[harmonic transition-state theory on r²SCAN+rVV10//rev-vdW-DF2] hfac* + NH₃* → Hhfac* + NH₂* on Rh(211), Hhfac: hexafluoroacetylacetone (enol), hfac: hexafluoroacetylacetonate (remark: the same calculation in rev-vdW-DF2 missed its lab check on barriers; a lower minimum lies just before the saddle; the slab's lower magnetic state isn't used): log10 of the forward rate constant in s⁻¹ (200 °C, per site at unit coverages) = 2.6, log10 of the forward rate constant in s⁻¹ (300 °C, per site at unit coverages) = 4.1, log10 of the forward rate constant in s⁻¹ (400 °C, per site at unit coverages) = 5.2
[harmonic transition-state theory on RPBE//rev-vdW-DF2] the reaction Cu(hfac)2* → Cu(hfac)* + hfac* on Al-terminated θ-CuAl2(001) precovered with 0.5 hfac per nm², 1.83 nm² cell, hfac: hexafluoroacetylacetonate (remark: an adsorbed state may be short-lived; it may split as it lands; the surface itself rearranges; no saddle was found on the path; may be too fast, as any rise to the separated fragments isn't counted): log10 of the forward rate constant in s⁻¹ (200 °C) = 13.0, log10 of the forward rate constant in s⁻¹ (300 °C) = 13.1, log10 of the forward rate constant in s⁻¹ (400 °C) = 13.1
[harmonic transition-state theory on r²SCAN+rVV10//rev-vdW-DF2] bond scission of adsorbed PtO₂ that gives PtO* and O* on platinum (111) (remark: the same calculation in rev-vdW-DF2 missed its lab check on barriers): log10 of the forward rate constant in s⁻¹ (200 °C) = 2.1, log10 of the forward rate constant in s⁻¹ (300 °C) = 4.0, log10 of the forward rate constant in s⁻¹ (400 °C) = 5.4, log10 of the backward rate constant in s⁻¹ (300 °C, per site at unit coverages) = 4.5, log10 of the reaction probability per collision from the gas (300 °C) = 0.0
[harmonic transition-state theory on RPBE//rev-vdW-DF2] SiClF(ads) → SiF(ads) + Cl(ads) on Si-terminated C54-phase TiSi₂(111) (remark: the saddle has no imaginary mode on a rigid slab; the surface itself rearranges): log10 of the forward rate constant in s⁻¹ (200 °C) = 4.2, log10 of the forward rate constant in s⁻¹ (300 °C) = 5.6, log10 of the forward rate constant in s⁻¹ (400 °C) = 6.5, log10 of the backward rate constant in s⁻¹ (300 °C, per site at unit coverages) = 9.0
[harmonic transition-state theory on r²SCAN+rVV10//rev-vdW-DF2] CH₂NH* fragmentation step giving CH₂* + NH* on an Ru(10-15) slab (remark: the same calculation in rev-vdW-DF2 missed its lab check on barriers): log10 of the forward rate constant in s⁻¹ (200 °C) = 0.7, log10 of the forward rate constant in s⁻¹ (300 °C) = 2.8, log10 of the forward rate constant in s⁻¹ (400 °C) = 4.4, log10 of the backward rate constant in s⁻¹ (300 °C, per site at unit coverages) = -2.5, log10 of the reaction probability per collision from the gas (300 °C) = 0.0
[harmonic transition-state theory on r²SCAN+rVV10//rev-vdW-DF2] the reaction cyclo[CCCH(O)CHCHCH]* → cyclo[CCCCH(O)CHCH]* + H* on Mo(321) (remark: the same calculation in rev-vdW-DF2 missed its lab check on barriers): log10 of the forward rate constant in s⁻¹ (200 °C) = 4.4, log10 of the forward rate constant in s⁻¹ (300 °C) = 5.9, log10 of the forward rate constant in s⁻¹ (400 °C) = 7.0, log10 of the backward rate constant in s⁻¹ (300 °C, per site at unit coverages) = 3.9
[harmonic transition-state theory on RPBE//rev-vdW-DF2] bond scission of adsorbed CNH that gives CN* and H* on tungsten (110): log10 of the forward rate constant in s⁻¹ (200 °C) = 5.1, log10 of the forward rate constant in s⁻¹ (300 °C) = 6.5, log10 of the forward rate constant in s⁻¹ (400 °C) = 7.6, log10 of the backward rate constant in s⁻¹ (300 °C, per site at unit coverages) = -1.6
[harmonic transition-state theory on r²SCAN+rVV10//rev-vdW-DF2] SiCl₃CH₃* → CH₃* + SiCl₃* on Si-terminated Mo₃Si(110) (remark: the same calculation in rev-vdW-DF2 missed its lab check on barriers; only an estimate, as no saddle converged; further bonds break past the saddle): log10 of the forward rate constant in s⁻¹ (200 °C) = -5.1, log10 of the forward rate constant in s⁻¹ (300 °C) = -2.0, log10 of the forward rate constant in s⁻¹ (400 °C) = 0.2, log10 of the backward rate constant in s⁻¹ (300 °C, per site at unit coverages) = -7.2, log10 of the reaction probability per collision from the gas (300 °C) = -14.0